Computed values

| formula | space group | system | expt. | method | remark | computed band gap [eV] |
|---|---|---|---|---|---|---|
| F | Cmce | 4 GPa | - | HSE06+D3 | - | 6.3 |
| ordered Cs0.5Na0.5Br | P4/nmm | - | - | mTASK | - | 8.4 |
| NbW4CrN6 (niobium tungsten chromium nitride) | P-6m2 | FM | - | HSE | - | 0.0 |
| Pb2MgZnS4 | Pm | on the lattice of Pb2MgZnSe4 | - | HSE | doubtful: a control may not isolate what it is meant to, or may not be quite as described | 2.8 |
| C20H10N2 | P-1 | - | - | HSE06+D3(BJ) | - | 1.5 |
| CaPb2Te3 (calcium lead telluride) | Immm | uniaxially strained by +0.5% along [010] | - | mBJ | - | 1.6 |
| GeSSe | P63mc | - | - | HSE | - | 0.6 |
| Li-Nb-Rh-Tl compound LiNbRhTl | F-43m | - | - | DFT-LDA | - | 0.7 |
| In2AlN3 (indium aluminum nitride) | P3m1 | uniaxially strained by +0.5% along [0001] | - | GGA-PBEsol | - | 0.3 |
| Ti-Cr-Al compound Ti6Cr5Al | Immm | - | - | r²SCAN | - | 0.0 |
| LiSb3O8 | C2/m | - | - | B3PW91 | - | 2.2 |
| Bi2SbTe3 | P-3m1 | -1.5% uniaxial strain along [0001] | - | DFT-LDA | - | 0.0 |
| Nb-Mo compound Nb5Mo3 | P4/mmm | uniaxially strained by -2.4% along [001] | - | SOGGA | - | 0.0 |
| Hf4Pt4TlInSb2 | I-4 | - | - | HSE | - | 1.2 |
| ordered Mg0.25Hg0.75Te | P-4m2 | - | - | HSE | - | 0.6 |
| Al2SSe2 | P-3m1 | - | - | HSE12 | - | 1.6 |
| PtSn2Ta2S10 | P-3m1 | on the lattice of PtSn2V2S10 | - | HSE06+D3(BJ) | - | 0.0 |
| LaMnGe (lanthanum manganese germanide) | P4/nmm | uniaxially strained by -2% along [001] | - | PBEsol+DMFT | - | 0.0 |
| Pt-Sn compound Pt2Sn3 | P21/m | (010) plane strained biaxially by +3%, remaining dimensions unchanged | - | r²SCAN | - | 0.0 |
| Ag2HgSiSe2Te2 | Fmm2 | - | - | HSE | - | 0.7 |
| Pt-In compound Pt2In | P63/mmc | under biaxial strain of -1% in the (0001) plane | - | HSE | - | 0.0 |
| CSi5 | R32 | (0001) plane strained biaxially by +1%, remaining dimensions unchanged | - | N12 | doubtful: the gap is so narrow that the bands may be crossed or inverted | 0.1 |
| Nb-Ir-Cu compound NbIrCu4 | F-43m | - | - | PBEsol+SOC | - | 0.0 |
| SiO2 | I41/amd | uniaxially strained by +0.5% along [100] | unstrained SiO2 (quartz, P3121): band gap = 9.0 eV (approximate) | HSE | - | 7.4 |